HSE06 ΔSCF on r2SCAN+rVV10 geometries predicts that a surface Si atom (bonded to H and 2 Si, and to N of the adsorbate; 0.1 Å above the adsorbate-free surface's top heavy atom) beside reacted Co(CO)3(NO) (inserted into a surface Si-Si bond) on Si(100)-(2×1):H with H–Si–Si–H dimers (coverage = 0.85/nm2) (remark: its lab check passed, but had no case like this; other products may be lower) has a Si 2p3/2 BE (vs. E$_{vac}$ of the adsorbate-free surface, one-point calibration to experiment) of 104.64 eV and an E$_B$(Si 2p3/2) − E$_B$(substrate Si 2p3/2) of 0.73 eV.